First-principles data

Formula	Space group	Case	Functional	Remark	Tungsten-183 principal hyperfine parameter of least magnitude [MHz]	Principal ¹⁸³W hyperfine coupling constant (second largest in magnitude) [MHz]	¹⁸³W hyperfine coupling A<sub>zz</sub> (principal component with the largest absolute value) [MHz]
monoclinic ZrO<sub>2</sub>	-	tungsten substituting for zirconium, charge +1, spin 1/2, about C1 symmetry, nucleus: W with 7 O at 1.91 to 2.24 Å, part of the defect and with the most spin	HSE06	transition-metal guests' couplings missed their lab check; much of the isotropic part may be the PAW potential's error; the PAW potential made test molecules' isotropic parts too large; the orbital term is left out, and may be large; the isotropic part lacks core polarization; in a test radical the isotropic part was over 25% off the all-electron value	-99.5	-186	-229
monoclinic HfO2	P21/c	W on Hf's site next to interstitial H, charge -1, spin 1, about C1 symmetry, nucleus: W with 1 H at 1.64 Å and 7 O at 2.01 to 2.67 Å, part of the defect and with the most spin	HSE06	transition-metal guests' couplings missed their lab check; much of the isotropic part may be the PAW potential's error; the PAW potential made test molecules' isotropic parts too large; the orbital term is left out, and may be large; the isotropic part lacks core polarization; in a test radical the isotropic part was over 25% off the all-electron value	-140	-174	-179